Calculated properties

- molybdenum (110) contact to 1L-PtS2: r²SCAN+rVV10 with HSE06 band edges (remark: this method failed a lab check: a barrier's change between two contacts, against spectra) n-type SBH 1.252 eV, p-type SBH 1.398 eV
- N-ended ε-Fe2N-structured ditantalum nitride (0001) with a rhodium (001) overlayer: r²SCAN+rVV10 interlayer distance at the interface 1.55 Å
- B-type pentoxide-structured niobium pentoxide (110) with a bismuth (0001) overlayer: r²SCAN+rVV10 interlayer distance at the interface 2.44 Å
- NbRh3/aluminum nitride (000-1) stack: r2SCAN interfacial energy 2.26 J/m²
- rhombohedral bismuth ferrite (11-20)/antifluorite potassium telluride (110) heterointerface: r²SCAN+rVV10 with HSE06 band edges valence-band offset (BiFeO3 minus K2Te) -0.89 eV, conduction-band offset (BiFeO3 minus K2Te) -0.29 eV
- α-Li3N (11-20)/rhombohedral Ba3Nb2O8 (01-12) heterointerface: r²SCAN+rVV10 with HSE06 band edges valence-band offset (Li3N minus Ba3Nb2O8) 3.46 eV, conduction-band offset (Li3N minus Ba3Nb2O8) -0.73 eV
- hafnium oxide/largely disordered MgNb interface, with 4.5 interfacial O atoms per nm²: r²SCAN with HSE06 band edges (remark: a learned potential made the glass; doubtful) p-type SBH 4.52 eV
- P-3m1 Sc2C(0001) on R-3m MgB9N(0001): r²SCAN+rVV10 with HSE06 band edges (remark: this method failed a lab check: a barrier's change between two metals on one substrate) n-type SBH 1.21 eV, p-type SBH 1.14 eV
- film of face-centered cubic lead (111) on tetragonal TiAlN2 (001) [rock salt (100)]: r²SCAN+rVV10 work of separation per unit area 1.23 J/m², shortest distance across the interface 2.92 Å, V_CPD 2.18 eV
- KTaO3/CaZrO3 on SrTiO3(001): a dielectric-dependent hybrid with spin–orbit coupling (remark: this method failed a lab check: barrier for electrons) conduction-band offset (CaZrO3 minus KTaO3) 2.279 eV
- P in place of Si at the interface of NiSi2(111) on Si(111), type A, 1.95×10¹⁴ per cm²: r2SCAN (remark: a lone dopant may differ; an idealized interface; this method failed its lab check) energy of the substitutional solute deep inside the Si region, relative to the primary interface site 0.46 eV, E(Si site, 6th atomic layer of Si) − E(main interface site) 0.40 eV, energy for Si-site substitution in the third atomic layer of Si with respect to the main interfacial site 0.28 eV, E(Si site, 2nd atomic layer of Si) − E(main interface site) 0.02 eV, energy of the substitutional solute in the first atomic layer on the Si side, relative to the primary interface site 0.00 eV, relative energy E_rel at the silicon site in the 1st atomic plane of NiSi2 (main interface site taken as zero) 0.12 eV
- fluorite-structured barium fluoride (111) with a tin (100) overlayer: r²SCAN+rVV10 (remark: this method failed a lab check: a work of adhesion's change between two substrates) interface separation energy 0.33 J/m², min(W_sep, 2γ_metal) 0.33 J/m², contact angle (CA) 116 °
- Zr0.8Sr0.2O1.8/gallium nitride interface: dielectric-dependent PBE0 (remark: a learned potential made the glass) theoretical insulator band gap 5.825 eV
- Fd-3m Ge(110) on I-42d CuInSe2(110): r²SCAN+rVV10 valence-band offset (Ge minus CuInSe2) 0.41 eV; vs expt.: the interface of Ge with CuInSe2: valence band offset 0.48 eV (in size, amorphous Ge on fractured CuInSe2, staggered gaps, photoemission)
- interface of Ga0.5625In0.4375As with InP0.9375As0.0625 on In0.9375Ga0.0625P(110): HSE06 with spin–orbit coupling conduction-band offset (InP0.9375As0.0625 minus Ga0.5625In0.4375As) 0.287 eV, valence-band offset (Ga0.5625In0.4375As minus InP0.9375As0.0625) 0.372 eV, theoretical band gap E_g of Ga0.5625In0.4375As 0.670 eV, theoretical band gap E_g of InP0.9375As0.0625 1.330 eV
- NiSb2 on diamond(111): r2SCAN interfacial energy 3.51 J/m²